## CCHCHCHC* → CCHCHCC* + H* on Al/Ru-terminated RuAl(110)
optB88-vdW//rev-vdW-DF2 results
remark: the same calculation in rev-vdW-DF2 missed its lab check
transition-state energy relative to the adsorbed reactant: 1.42 eV

## single He atom inserted into amorphous Ru50Ta50, in one cell, at the highest saddle of the easiest endless path, with nearby atoms Ta 2.00, Ta 2.01, Ta 2.25, Ta 2.36, Ta 2.53 Å away
r2SCAN results
remark: a learned potential made the glass; no mode is imaginary here, as the unstable one also moves the host
helium vibrational wavenumber in the fixed host (lowest of three modes): 110 cm⁻¹
vibrational wavenumber of He in the frozen host (intermediate of three modes): 389 cm⁻¹
wavenumber of the highest of three localised helium modes in a rigid host: 549 cm⁻¹

## Al2Ti in Cmmm, #65, C in an interstitial position adjacent to an Al vacancy, vacancy on the 2d Al site, in a hole beside the vacant site, with the a axis shorter than b
r2SCAN + defect scattering theory results
remark: not checked against measurements; probably only metastable against splitting into two defects
Δρ_0,avg/c in the dilute limit: 15.6 μΩ cm per at.%
dilute-limit defect resistivity per at.% for current along a: 8.49 μΩ cm per at.%
residual resistivity increase per at.% of defects along [010], dilute limit: 14.4 μΩ cm per at.%
out-of-plane (c-axis) residual resistivity per at.%, dilute limit: 24.0 μΩ cm per at.%

## F/Si(100)-(2×1) (two F per dimer, one on each atom), one impact of a neutral 25 eV Ne atom, incidence normal to the surface, impact site 0.1 Å from the uppermost Si atom, passing 0.59 Å from F sitting 1.5 Å above the top and 0.10 Å from Si sitting at the top, target at 0 K, depths relative to the host's topmost atom, positive down
r2SCAN molecular dynamics results
remark: one trajectory, not a mean
projectile kinetic energy at 0.8 fs: 24.98 eV
projectile kinetic energy at 5.1 fs: 24.76 eV
projectile kinetic energy at 9.3 fs: 21.48 eV
projectile kinetic energy at 13.4 fs: 9.32 eV
projectile kinetic energy at 15.9 fs: 6.57 eV
projectile kinetic energy at 23.6 fs: 6.41 eV

## α-cristobalite SiO2(101) surface with 4.9 single silanol groups per nm², band of the O-H stretch of weakly hydrogen-bonded OH bonded to Si (the lower in wavenumber of 2 such; 4 modes per cell) at the reacting site before the step O-H* + RuCpEt(CO)2 → O-Ru(C5H5)(CO)2* + C2H6, A_cell = 1.6 nm²
PBEsol results
remark: such values missed their lab check in r2SCAN+rVV10
intensity-weighted harmonic frequency ΣI_iω_i/ΣI_i: 3490 cm⁻¹

## 180-degree domain wall lying in (010) in ferroelectric Pca21 ZrO2, locally Pbca wall with reversed tetragonal pattern and polar layers in register, biaxial strain -3% across the polar axis
HSE06 on r2SCAN+rVV10 geometries results
remark: not checked against measurements
theoretical E_g (with the walls, on the supercell's k-mesh): 5.41 eV
valence-band edge shift with respect to the single domain: 0.00 eV

## reaction Co(iPr-amd)2* → Co(CH3CH(CH3)NC(CH2)NCH(CH3)CH3)(iPr-amd)* + H* on Si-terminated CoSi2(111) precovered with 6.1 Co per nm², 1.49 nm² cell, iPr-amd: N,N'-diisopropylacetamidinate
harmonic transition-state theory on r2SCAN+rVV10//rev-vdW-DF2 results
remark: the same calculation in rev-vdW-DF2 missed its lab check on clean surfaces' barriers; may include the slab's own magnetism; the program warned about an electronic state; may be too fast, as any rise to the separated fragments isn't counted; may be bound too weakly, as this method favours another spin
log10 γ at 300 °C, γ = reaction probability per gas-surface collision: 0.0

## reaction MoCp2Cl2* + Si* → MoCp2Cl* + SiCl* on Mo(110) precovered with 11.4 Si per nm², lateral cell area: 1.75 nm²
r2SCAN+rVV10//rev-vdW-DF2 results
remark: the same calculation in rev-vdW-DF2 missed its lab check on clean surfaces' barriers; the clean surface was searched harder than the layer; it binds differently on the clean surface; the clean surface's cell may differ in width
difference in gas-referenced transition-state energy between the covered and clean surfaces (covered − clean): 2.05 eV

## 0.9 HF nm⁻² on initially bare 4H-SiC(11-20), A = 1.07 nm² per surface cell
r2SCAN+rVV10 results
remark: from a provisional projection
mean H-C ICOHP for added H bonded to 1 C: -7.95 eV
average covalent bond order ICOBI between H and C for newly added H bonded to 1 C: 0.90

## InGaZnO4 in a low-density amorphous state at 5.53 g/cm³, O atom (neighbours Ga at 1.98 Å (which has 5 O), In at 2.08 Å (5 O), In at 2.24 Å (6 O), Zn at 2.30 Å (5 O)), sample 7, generated by quenching, no defect introduced, smeared by 1 eV, energy axis anchored to the peak position measured for ZnO
LAK with a full core hole on r2SCAN geometries results
remark: such values missed their lab check; a learned potential made the glass
oxygen K-edge photoabsorption onset (defined by σ reaching 0.25 Mb): 531.65 eV
absorption-weighted mean photon energy ⟨E⟩ at the O K edge from 528 to 548 eV: 538.14 eV
energy of the sole O K-edge XANES peak: 534.4 eV

## interstitial atom of H sitting inside the free-standing GaS monolayer
rev-vdW-DF2 results
remark: one charge is never the lowest in HSE06 (negative U); such values missed their lab check
(+/0) defect level above the top of the valence band: 1.58 eV
(+/0) defect level below the bottom of the conduction band: 0.85 eV
ε(+1/0) vs. vacuum: -4.87 eV
(0/−) defect level above the top of the valence band: 1.21 eV
(0/−) defect level below the bottom of the conduction band: 1.22 eV
ε(0/-1) vs. vacuum: -5.23 eV

## H-terminated Si0.5Ge0.5(100)-(2×1), one H per dimer atom, with F replacing H at 4.9 nm⁻², recoil ejection of SiF2 from the surface, 1.22 nm² cell, 0 K, initial velocity along the outward normal given to the whole SiF2 unit, which is anchored by 2 Si-Si bonds and whose Si sits 3.01 Å below the top atom
r2SCAN+rVV10 on r2SCAN geometries results
remark: not checked against measurements
energy cost of removing a neutral SiF2 group with both fragment and surface held rigid: 3.95 eV

## In-Ga-Zn oxide (amorphous, 2:1:3 metal atomic ratio), In atom (bonded to 5 O; to 6 O without the defect; 2.44 Å from the defect) at an O vacancy (charge +2; the missing O was bonded to 3 In and 1 Zn; nearest metals In at 2.3 Å, In at 2.3 Å, In at 2.4 Å, Zn at 2.8 Å and Zn at 3.3 Å)
r2SCAN results
remark: such values missed their lab check, which had only other elements; a learned potential made the glass
C_Q (e²qQ/h) of ¹¹⁵In: 215 MHz
asymmetry parameter η of the electric field gradient tensor: 0.44

## F-terminated diamond(100)-(2×1) with one F per dimer atom, etch step H(g) → H (on its neighbour C), with the surface's C-C parted (the first reaction of H• near the C-C back bond of (*C)2(*CF)CF), A = 1.01 nm² per surface cell
transition-state theory on rev-vdW-DF2//r2SCAN+rVV10 results
remark: r2SCAN+rVV10 missed its lab check on barriers; a higher saddle may lie on the way; another bond may react more easily; semilocal DFT tends to lower or remove radicals' barriers
log10(rate/s⁻¹) per free site, from the gas at 1 Torr and 25 °C: -19.3
log10(rate/s⁻¹) per free site, from the gas at 1 Torr and 250 °C: -9.0
log10(rate/s⁻¹) per free site, from the gas at 1 Torr and 600 °C: -3.6

## BeCl2(cr), framework structure with I41/acd symmetry and 16 formula units per primitive cell
rev-vdW-DF2 results
crystal density: 2.137 g/cc
lattice constant a: 10.474 Å
lattice constant c: 18.107 Å
lowest Γ-point optical phonon wavenumber: 48 cm⁻¹

## In-Ga-Zn oxide (amorphous, 1:2:1 metal atomic ratio), O atom (bonded to 2 In, 1 Ga and 1 Zn; to 2 In and 2 Ga without the defect; 3.62 Å from the defect) at an O vacancy (charge 0; the missing O was bonded to 1 In, 1 Ga and 1 Zn; nearest metals Ga at 1.7 Å, Zn at 1.7 Å, In at 2.9 Å, Ga at 3.1 Å and Ga at 3.2 Å)
HSE06 on r2SCAN geometries results
remark: such values missed their lab check; a learned potential made the glass; includes a lasting rearrangement of the glass
C_Q(¹⁷O): -2.60 MHz